Formula	Space group	System	Functional	Remark	Result
Nb2Se3	P21/m	after r2SCAN structural relaxation, unit cell with b < a < c	GGA-PBEsol	-	resistivity times electron mean free path (same λ for all states, from the directional mean of the conductivity) 37.6 ×10⁻¹⁶ Ω m²
Zr9Pt11	I4/m	r2SCAN-relaxed structure	HSE	-	resistivity–mean free path product for transport along a, constant-λ approximation 28.7 ×10⁻¹⁶ Ω m²; ρ₀λ product along c (constant mean free path approximation) 23.2 ×10⁻¹⁶ Ω m²; resistivity times electron mean free path (same λ for all states, from the directional mean of the conductivity) 26.6 ×10⁻¹⁶ Ω m²
Zr2Ni2Sn	P4/mbm	-	r²SCAN	not checked against measurements; the phonons aren't converged; the lattice has imaginary phonons at 295 K in one or more functionals	resistivity–mean free path product for transport along a, constant-λ approximation 36.0 ×10⁻¹⁶ Ω m²; ρ₀λ product along c (constant mean free path approximation) 8.04 ×10⁻¹⁶ Ω m²; (ρ₀λ)_avg, average over transport directions, constant mean free path 16.7 ×10⁻¹⁶ Ω m²
Mg2Ni3P	R-3m	r2SCAN-relaxed structure	LAK	-	resistivity–mean free path product for transport along a, constant-λ approximation 17.7 ×10⁻¹⁶ Ω m²; ρ₀λ product along c (constant mean free path approximation) 6.01 ×10⁻¹⁶ Ω m²; resistivity times electron mean free path (same λ for all states, from the directional mean of the conductivity) 10.7 ×10⁻¹⁶ Ω m²
YTe2	P4/nmm	r2SCAN-relaxed structure	r²SCAN	without dispersion, so weakly bound layers or chains may lie too far apart	resistivity–mean free path product for transport along a, constant-λ approximation 18.4 ×10⁻¹⁶ Ω m²; ρ₀λ product along c (constant mean free path approximation) 8060 ×10⁻¹⁶ Ω m²; resistivity times electron mean free path (same λ for all states, from the directional mean of the conductivity) 27.6 ×10⁻¹⁶ Ω m²
ScRh6P4	P-6	r2SCAN structure	GGA-PBEsol	-	resistivity–mean free path product for transport along a, constant-λ approximation 60.7 ×10⁻¹⁶ Ω m²; ρ₀λ product along c (constant mean free path approximation) 16.6 ×10⁻¹⁶ Ω m²; resistivity times electron mean free path (same λ for all states, from the directional mean of the conductivity) 32.2 ×10⁻¹⁶ Ω m²
Ir6Sn5B2	P-62m	r2SCAN-relaxed structure	r²SCAN with spin–orbit coupling	-	resistivity–mean free path product for transport along a, constant-λ approximation 41.2 ×10⁻¹⁶ Ω m²; ρ₀λ product along c (constant mean free path approximation) 21.7 ×10⁻¹⁶ Ω m²; resistivity times electron mean free path (same λ for all states, from the directional mean of the conductivity) 31.7 ×10⁻¹⁶ Ω m²
Sc2RuIn	P4/mmm	r2SCAN structure	HSE	-	resistivity–mean free path product for transport along a, constant-λ approximation 25.6 ×10⁻¹⁶ Ω m²; ρ₀λ product along c (constant mean free path approximation) 13.0 ×10⁻¹⁶ Ω m²; resistivity times electron mean free path (same λ for all states, from the directional mean of the conductivity) 19.3 ×10⁻¹⁶ Ω m²
W2NiP3	C2/m	relaxed using the r2SCAN functional, b the shortest axis and a the longest	HSE	-	resistivity times electron mean free path (same λ for all states, from the directional mean of the conductivity) 24.2 ×10⁻¹⁶ Ω m²
La3TiBi5	P63/mcm	r2SCAN-relaxed structure	GGA-PBEsol	without dispersion, so weakly bound layers or chains may lie too far apart	resistivity–mean free path product for transport along a, constant-λ approximation 67.0 ×10⁻¹⁶ Ω m²; ρ₀λ product along c (constant mean free path approximation) 19.3 ×10⁻¹⁶ Ω m²; resistivity times electron mean free path (same λ for all states, from the directional mean of the conductivity) 36.8 ×10⁻¹⁶ Ω m²
Lu4PdGa12	Im-3m	r2SCAN-relaxed structure	LAK	-	ρ₀λ product (constant mean free path approximation) 30.6 ×10⁻¹⁶ Ω m²
YMgAl	P-62m	r2SCAN structure	GGA-PBEsol	-	resistivity–mean free path product for transport along a, constant-λ approximation 91.0 ×10⁻¹⁶ Ω m²; ρ₀λ product along c (constant mean free path approximation) 41.3 ×10⁻¹⁶ Ω m²; resistivity times electron mean free path (same λ for all states, from the directional mean of the conductivity) 65.0 ×10⁻¹⁶ Ω m²
TaNiB	Cmcm	r2SCAN-relaxed structure, c < a < b	GGA-PBEsol	-	resistivity–mean free path product for transport along a, constant-λ approximation 11.1 ×10⁻¹⁶ Ω m²; b-axis ρ₀λ figure of merit in the constant-mean-free-path approximation 40.1 ×10⁻¹⁶ Ω m²; ρ₀λ product along c (constant mean free path approximation) 14.0 ×10⁻¹⁶ Ω m²; resistivity times electron mean free path (same λ for all states, from the directional mean of the conductivity) 16.1 ×10⁻¹⁶ Ω m²
LuAgPb	P-62m	r2SCAN structure	GGA-PBEsol	-	resistivity–mean free path product for transport along a, constant-λ approximation 114 ×10⁻¹⁶ Ω m²; ρ₀λ product along c (constant mean free path approximation) 44.8 ×10⁻¹⁶ Ω m²; resistivity times electron mean free path (same λ for all states, from the directional mean of the conductivity) 75.3 ×10⁻¹⁶ Ω m²
Chevrel phase InMo6S8	-	r2SCAN-relaxed structure	GGA-PBEsol	-	resistivity–mean free path product for transport along a, constant-λ approximation 43.5 ×10⁻¹⁶ Ω m²; ρ₀λ product along c (constant mean free path approximation) 26.9 ×10⁻¹⁶ Ω m²; resistivity times electron mean free path (same λ for all states, from the directional mean of the conductivity) 36.1 ×10⁻¹⁶ Ω m²
HfB12	Fm-3m	r2SCAN-relaxed structure	r²SCAN with spin–orbit coupling	-	ρ₀λ product (constant mean free path approximation) 13.0 ×10⁻¹⁶ Ω m²